DFT results

crystal, symmetry, system, theory, remark, energy of substitution [eV]
enargite-type copper thiophosphate, -, "selenium replacing sulfur (site 1 of 3), site fraction 1/16", DFT-HSE06, doubtful: it includes the strain energy of another functional's geometry, 0.37
CaIn2Te4, Cccm, "bromine replacing tellurium (site 2 of 2), site fraction 1/16", r2SCAN+D3(BJ)-ATM, doubtful: it includes the strain energy of another functional's geometry, -0.37
MgCu2SiS4, Pmn21, "tungsten replacing copper, site fraction 1/8", DFT-PBEsol, -, 4.71
Mg2Pt3Ga2, R-3m, "aluminum replacing gallium, site fraction 1/14", DFT-HSE06, -, -0.67
Ag4CdGe2S7, Cc, "Bi substituting for Ge (site 1 of 2), 1 in 4", MACE-MPA-0 (machine-learned potential), -, 0.79
alpha-SrSiO3, C2/c, "S substituting for O (site 4 of 5), 1 in 18", BEEF-vdW, doubtful: it includes the strain energy of another functional's geometry, 3.11
AgCuZnSnSe4, I-4, "bismuth replacing tin, site fraction 1/4", DFT-r2SCAN, -, 0.95
NiAg4Al5, Pm, "indium replacing aluminum (site 1 of 5), site fraction 1/20", BEEF-vdW, -, 0.48
Ta4NbMo2C7, Cm, "tungsten replacing molybdenum (site 1 of 2), site fraction 1/6", MS-PBEl, doubtful: it includes the strain energy of another functional's geometry, 0.23
BaGaP2O8, P-3, "C substituting for P, 1 in 6", DFT-HSE06, -, 6.75
A15 Ta3Au, -, "iridium replacing gold, site fraction 1/8", DFT (LDA), doubtful: it includes the strain energy of another functional's geometry, -1.60
Ba2Sc2O5, Cm, "fluorine replacing oxygen (4-fold site), site fraction 1/20", r2SCAN+D3(BJ)-ATM, "doubtful: the cell, or its vacuum, may be too small for this result", 0.45
Cd5HgSe6, P31m, "zinc replacing cadmium (site 2 of 2), site fraction 1/15", DFT-r2SCAN, doubtful: it includes the strain energy of another functional's geometry, -0.11
Mg2Ge2PAs3, C2, "Sn substituting for Ge, 1 in 8", SCAN+rVV10, doubtful: it includes the strain energy of another functional's geometry, 0.01
Ag5SbS4, Cmc21, "lead replacing antimony, site fraction 1/4", PET-OMAD-S (machine-learned potential), -, -0.08
Cd3SSe2, P31m, "phosphorus replacing selenium (site 2 of 2), site fraction 1/12", DFT-HSE06, doubtful: it includes the strain energy of another functional's geometry, 2.93